At the r2SCAN meta-GGA level, tetragonal VTcOsP (vanadium technetium osmium phosphide) in I-4 shows an elastic shear modulus of 88.9 GPa and a tensile modulus of 242 GPa. At the GGA-PBE level, monoclinic rhodium diarsenide (RhAs₂) in P2₁/c shows a volumetric mass density of 7.85 g cm⁻³, a decomposition energy (negative if stable) of -55 meV/atom and a cohesive energy (E_coh) of 4.39 eV per atom. When it is measured, the density is 8.09 g/cm³ (CoSb2 type, pycnometry). At the r2SCAN meta-GGA level, tetragonal Y-Bi compound Y₂Bi in I4/mmm shows a volume per atom of 29.8 Å³ per atom. According to r2SCAN+rVV10, tetragonal BaSr(O₂)₂ in P4/mmm has a calculated bandgap energy of 2.98 eV. According to r2SCAN+U, monoclinic MnFeF₅ (manganese iron fluoride) in Cc has a volumetric mass density of 4.09 g cm⁻³ and a decomposition energy (negative if stable) of 41 meV/atom. At the r2SCAN meta-GGA level, tetragonal LiCaClF₂ in P4/nmm shows an E_form of -3.30 eV per atom. According to r2SCAN+U, triclinic NbVF₆ (niobium vanadium fluoride) in P-1 has an elastic shear modulus of 17.3 GPa and a tensile modulus of 38 GPa. At the r2SCAN meta-GGA level, tetragonal Pd-Pt-Be compound PdPtBe₂ in P4/mmm shows a volumetric mass density of 11.80 g cm⁻³, a decomposition energy (negative if stable) of 8 meV/atom, a cohesive energy (E_coh) of 5.03 eV per atom and a density of states at the Fermi energy of 0.24 per eV per atom. At the r2SCAN+U level, monoclinic Sr₂YUO₆ (strontium yttrium uranium oxide) in P2₁/c (remark: the magnetic order is undecided) shows a magnetic moment of 0.10 μB/atom. At the r2SCAN meta-GGA level, Li10Cu2BN5 in C2/m shows a volume per atom of 12.3 Å³ per atom. At the r2SCAN meta-GGA level, orthorhombic La₃GdO₄Cl₄ in Pmm2 shows a volumetric mass density of 5.65 g cm⁻³, a decomposition energy (negative if stable) of 7 meV/atom and a cohesive energy (E_coh) of 6.17 eV per atom. At the PBEsol against the same structure level, tetragonal lead difluoride (PbF₂) in P4/nmm (compare: structure) shows a relative energy ΔE_PBEsol referenced to the lower-energy structure reported for the trial of 42 meV/atom. At the r2SCAN meta-GGA level, Mn2VO4 in C2/c shows an E_form of -2.27 eV per atom. According to GGA-PBE, D03-ordered Fe₃Co has a largest local moment of 2.65 μB, a saturation magnetisation μ_0M_s of 2.35 T, a spin polarization ratio at the Fermi energy (absolute value) of 18 % and an energy of the lowest non-ferromagnetic order relative to the ferromagnetic state of 193 meV per magnetic atom. In the lab, Fe3Co (phase not stated) shows a saturation magnetisation of 2.504 T (298 K). At the the learned potential PET-OMATPES, at its own relaxed structure and not DFT's level, orthorhombic AgNiPt₂O₆ (silver nickel platinum oxide) in Immm shows a volume V after geometry optimisation with a machine-learned force field of 11.22 Å³ per atom, a MLIP formation energy (MLIP-relaxed structures) of -0.612 eV per atom and a formation energy with respect to competing phases, with relaxations and energies from the same ML interatomic potential of 51 meV/atom. According to r2SCAN meta-GGA, monoclinic CuNi₂O₄ (copper nickel oxide) in P2/m has a calculated min. direct gap of 0.39 eV. According to r2SCAN meta-GGA, fergusonite neodymium orthoniobate has a volumetric mass density of 6.22 g cm⁻³ and a decomposition energy (negative if stable) of -95 meV/atom. According to r2SCAN meta-GGA, orthorhombic sodium ferrate(VI) (Na₂FeO₄) in Cmcm has a magnetic moment of 0.00 μB/atom. According to GGA-PBE, tetragonal Os-Al compound OsAl₃ in P4₂/mnm has a magnetic moment of 0.00 μB/atom. According to r2SCAN meta-GGA, tetragonal Sr₃Al₂O₅Cl₂ in I4/mmm (spin-restricted) has an elastic shear modulus of 48 GPa and a tensile modulus of 113 GPa. At the r2SCAN meta-GGA level, cubic CsW₂O₆ (cesium tungsten oxide) in Fd-3m shows a largest local moment of 0.23 μB, a saturation magnetisation μ_0M_s of 0.08 T and a spin polarization ratio at the Fermi energy (absolute value) of 100 %. At the r2SCAN meta-GGA level, CsRh5ZnP2 in P4/mmm shows an E_form of -0.45 eV per atom. At the r2SCAN meta-GGA level, trigonal CaPt(CN)₂ in P-3m1 shows a volume per atom of 12.4 Å³ per atom. According to r2SCAN meta-GGA, tetragonal TiFeH₃ (titanium iron hydride) in P4mm has a volume per atom of 7.0 Å³ per atom.